DFT results

Within r²SCAN+rVV10 shifted to the HSE06 gap, NaAs2S3 (Cm) is found to have a theoretical absorption onset energy minus bandgap of 0.27 eV, a direct absorption onset at α = 10 μm⁻¹ of 3.31 eV, a coefficient of direct absorption for 589 nm light of 0.00 per μm and an ideal solar cell efficiency for a 0.5 μm thick absorber with direct absorption only of 7.1 %.